{"formula": "indium gallium zinc oxide", "sg": "#10", "case": "Zn_Ga-Zn_Ga complex, Ga and Zn ordered in rows, charge -1, spin 1/2, about Cs symmetry, nucleus: Zn with 4 O at 1.94 to 2.00 Å, 2.46 Å from the atom with the most spin", "xc": "PBEsol on HSE06 geometries", "remark": "the isotropic part lacks core polarization", "isotropic hyperfine coupling constant of ⁶⁷Zn [MHz]": -16.8, "axial hyperfine parameter b(⁶⁷Zn) (where A∥ = a + 2b) [MHz]": 6.03}
{"formula": "elemental silicon", "case": "Zn_Si, charge -1, spin 1/2, about Cs symmetry, nucleus: Zn with 4 Si at 2.35 to 2.50 Å, part of the defect, 2.5 Å from the atom with the most spin", "xc": "DD-PBE0 on HSE06 geometries", "remark": "the isotropic part lacks core polarization", "isotropic hyperfine coupling constant of ⁶⁷Zn [MHz]": -9.72, "axial hyperfine parameter b(⁶⁷Zn) (where A∥ = a + 2b) [MHz]": 9.39}
{"formula": "wurtzite ZnO", "sg": "P63mc", "case": "Al on Zn's site next to a vacancy of Zn, charge 0, spin 1/2, about C1 symmetry, nucleus: Zn with 4 O at 1.93 to 2.00 Å, 2.0 Å from the atom with the most spin", "xc": "DD-PBE0 on HSE06 geometries", "remark": "the isotropic part lacks core polarization", "isotropic hyperfine coupling constant of ⁶⁷Zn [MHz]": -17.9, "axial hyperfine parameter b(⁶⁷Zn) (where A∥ = a + 2b) [MHz]": -1.70}
{"formula": "alpha-aluminium oxide", "case": "Zn_Al, charge 0, spin 1/2, about C1 symmetry, nucleus: Zn with 6 O at 1.92 to 2.12 Å, part of the defect, 2.08 Å from the atom with the most spin", "xc": "PBEsol on HSE06 geometries", "remark": "not a gapped ground state in this method; the isotropic part lacks core polarization", "isotropic hyperfine coupling constant of ⁶⁷Zn [MHz]": -27.5, "axial hyperfine parameter b(⁶⁷Zn) (where A∥ = a + 2b) [MHz]": 12.6}
{"formula": "sinoite (disilicon dinitride oxide)", "case": "Zn_Si, charge -1, spin 1/2, about C1 symmetry, nucleus: Zn with 1 O at 1.85 Å and 3 N at 1.91 to 2.03 Å, part of the defect, 2.03 Å from the atom with the most spin", "xc": "DD-PBE0 on HSE06 geometries", "remark": "the isotropic part lacks core polarization", "isotropic hyperfine coupling constant of ⁶⁷Zn [MHz]": -14.8, "axial hyperfine parameter b(⁶⁷Zn) (where A∥ = a + 2b) [MHz]": -2.55}